DFT results

[RPBE ΔSCF on r2SCAN+rVV10 geometries] clean (110)-oriented RuAl surface, surface Al atom (bonded to 6 Ru and 3 Al, and to Cl of the adsorbate; level with the adsorbate-free surface's top heavy atom; one of 2 alike) beside reacted Cl2 (split into 2 × Cl (on Al and Ru)), adsorbed at an areal density of 1.00/nm² (remark: its lab check passed, but had no case like this; its calibration, in a metal, may not carry over; other products may be lower): Al 2p3/2 binding energy (referenced to the Fermi level, calibrated to one measured line) = 72.38 eV
[r2SCAN ΔSCF on r2SCAN+rVV10 geometries] clean (110)-oriented NiAl surface, surface Al atom (bonded to 6 Ni and 2 Al, and to 2 F and N of the adsorbate; 0.4 Å above the adsorbate-free surface's top heavy atom) beside reacted NF3 (split into N (on Al and Ni) and 3 × F (on Al)), adsorbed at an areal density of 1.08/nm² (remark: its lab check passed, but had no case like this; its calibration, in a metal, may not carry over; other products may be lower): Al 2p3/2 binding energy (referenced to the Fermi level, calibrated to one measured line) = 74.06 eV
[PBEsol ΔSCF on r2SCAN+rVV10 geometries] α-cristobalite SiO2(101) with 4.9 single silanols per nm², Al atom (in AlClHO; bonded to O and Cl, and to 2 O of the surface) of the adsorbed product of the step O-AlCl2* + H2O → O-AlCl(OH)* + HCl (earlier: AlCl3 monomer binds at O-H and loses Cl as HCl), coverage 0.61 per nm² (remark: its lab check passed, but had no case like this; its calibration, in a metal, may not carry over; the product may have lower forms): Al 2p3/2 XPS binding energy referred to the vacuum level of the surface before adsorption and calibrated to a single measured peak = 80.51 eV
[r2SCAN ΔSCF on r2SCAN+rVV10 geometries] bare alpha-Al2O3 (0001), surface Al atom (bonded to 5 O; 1.5 Å below the adsorbate-free surface's top heavy atom) beside reacted SiMe3(OH) (split into C2H7OSi (on Al and O) and CH3 (on Al)), adsorbed at an areal density of 0.73/nm² (remark: its lab check passed, but had no case like this; its calibration, in a metal, may not carry over; other products may be lower): Al 2p3/2 XPS binding energy referred to the vacuum level of the surface before adsorption and calibrated to a single measured peak = 78.93 eV
[PBEsol ΔSCF on r2SCAN+rVV10 geometries] clean Al(111) surface, surface Al atom (bonded to 8 Al, and to O of the adsorbate; 0.3 Å above the adsorbate-free surface's top heavy atom) beside intact adsorbed acetylacetone (enol), adsorbed at an areal density of 0.91/nm² (remark: its lab check passed, but had no case like this): Al 2p3/2 binding energy (referenced to the Fermi level, calibrated to one measured line) = 72.97 eV, ΔBE(Al 2p3/2) vs. the substrate peak = 0.32 eV
[PBEsol ΔSCF on r2SCAN+rVV10 geometries] clean (10-10)-oriented AlN surface, surface Al atom (bonded to 3 N, and to Cl of the adsorbate; 0.1 Å below the adsorbate-free surface's top heavy atom) beside reacted BCl3 (split into BCl2 (on Al and N) and Cl (on Al)), adsorbed at an areal density of 1.08/nm² (remark: its lab check passed, but had no case like this; its calibration, in a metal, may not carry over; other products may be lower): Al 2p3/2 XPS binding energy referred to the vacuum level of the surface before adsorption and calibrated to a single measured peak = 79.15 eV